Computed values

bare Si0.5Ge0.5(100), with buckled dimers (p(2×2)) versus amorphous SiO2 with 4.1 OH per nm², initial uptake of methylsilane with no inhibitor, precursor partial pressure 10 Pa by transition-state theory on HSE06-D3(BJ)//r2SCAN+rVV10 (no better than guessing on published processes) (remark: r2SCAN+rVV10 missed its lab check on sticking probabilities; first steps on ideal surfaces, not a film's selectivity; one patch of a glass that a learned potential made; the slab has a lower form; this approach missed its lab check on selectivity) => log10 of the uptake rate on bare SiGe over that on SiO2 (400 °C) 9.8